At the vdW-DF-cx+SOC level, Mn2GaB6 in R-3m shows a magnetic moment per atom of 0.60 μB per atom.

According to DFT-PBEsol, monoclinic InSnI$_2$Br in Cm has an electron band mass of 0.43 m0.